DFT results

Formula; Space group; Method; Remark; Mixing enthalpy with respect to R3m CdScAsS and R3m CdScAsSe [meV/atom]
Cd3Sc3As3SeS2; Cm; WC; doubtful: it includes the strain energy of another functional's geometry; -0.103